First-principles data

According to PBE, cubic scandium nitride (+2% biaxial (001) strain at constant perpendicular cell length) has a computed band-gap energy of 0.00 eV. Measurements on unstrained ScN (Fm-3m) find a band gap of 0.9 eV.
According to mBJ, GeZnSi₂O₆ [No. 146] has a computed band-gap energy of 5.30 eV.